Calculated properties

According to r2SCAN meta-GGA, Ir3K2Ge3 (space group Cmcm) has a formation energy per atom of -0.3 eV atom⁻¹.
At the r2SCAN+rVV10 level, V3F14 (space group I4/m) shows a formation energy per atom of -2.9 eV atom⁻¹.
At the r2SCAN meta-GGA level, Lu15In4NbN20 (space group R3m) shows a formation energy per atom of -1.6 eV atom⁻¹.
According to r2SCAN meta-GGA, Sn4Pt3Se4 (space group P1) has a formation energy per atom of -0.6 eV atom⁻¹.
According to r2SCAN meta-GGA, NpSrO4 (space group Cmmm) has a formation energy per atom of -3.2 eV atom⁻¹.
At the r2SCAN meta-GGA level, Ge5SiAs4 (space group C2/m) shows a formation energy per atom of 0.0 eV atom⁻¹.
At the r2SCAN meta-GGA level, Ni8Zr7Sb8 (space group F-43m) shows a formation energy per atom of -0.7 eV atom⁻¹.
According to r2SCAN meta-GGA, ZnCd3Ti4B7 (space group P-3m1) has a formation energy per atom of -0.8 eV atom⁻¹.
At the r2SCAN meta-GGA level, Ti2Nb3Al2Si2 (space group Pnma) shows a formation energy per atom of -0.5 eV atom⁻¹.
At the r2SCAN+rVV10 level, Rb2TeS (space group R3m) shows a formation energy per atom of -1.0 eV atom⁻¹.
At the r2SCAN+rVV10 level, Zn2FeRuP4O14 (space group P-1) shows a formation energy per atom of -2.0 eV atom⁻¹.
In experiments on AlO2H (Pnma), the formation enthalpy is -1998.9 kJ/mol for Al2O3(H2O) (diaspore, 298 K). At the r2SCAN+rVV10 level, diaspore (AlO2H) shows a formation energy per atom of -2.5 eV atom⁻¹.
Experiment gives BaO (Fm-3m) a formation enthalpy of -559 kJ/mol, or -2.9 eV/atom (298 K). According to r2SCAN meta-GGA, BaO (space group F-43m) has a formation energy per atom of -2.7 eV atom⁻¹.
At the r2SCAN meta-GGA level, Ru2BaO6 (space group P-31m) shows a formation energy per atom of -1.7 eV atom⁻¹.
At the r2SCAN meta-GGA level, Ti3Sc2Si4 (space group Pnma) shows a formation energy per atom of -0.9 eV atom⁻¹.
According to r2SCAN meta-GGA, Y5TaWO12 (space group C2) has a formation energy per atom of -3.5 eV atom⁻¹.
At the r2SCAN meta-GGA level, LiBrF4 (space group I-4) shows a formation energy per atom of -1.7 eV atom⁻¹.
According to r2SCAN meta-GGA, Hf3Sc4O12 (space group P1) has a formation energy per atom of -3.8 eV atom⁻¹.
According to r2SCAN+U+rVV10, Co8(HPO2Cl)(H2PO2)7Cl8·8H2O (space group P1) has a formation energy per atom of -1.2 eV atom⁻¹.
According to r2SCAN+rVV10, LaNa3O3 (space group R-3) has a formation energy per atom of -2.2 eV atom⁻¹.
According to r2SCAN meta-GGA, Ru2CaGe2 (space group P4/nmm) has a formation energy per atom of -0.4 eV atom⁻¹.
According to r2SCAN meta-GGA, NiCo2 (space group P-3m1) has a formation energy per atom of 0.0 eV atom⁻¹.
At the r2SCAN meta-GGA level, Ta7Sn3O20 (space group Cc) shows a formation energy per atom of -2.7 eV atom⁻¹.
At the r2SCAN+rVV10 level, Zn4Mg4As2Te3Se2 (space group R3m) shows a formation energy per atom of -0.7 eV atom⁻¹.